Calculated properties

Crystal & Symmetry & Method & Cell volume per atom [Å3/atom] \\
\hline
Ta₄NiPt & I422 & DFT (PBEsol) & 16.3 \\
Ta₂Ti₂Cu₃ & P3m1 & EAM (force field) & 15.2 \\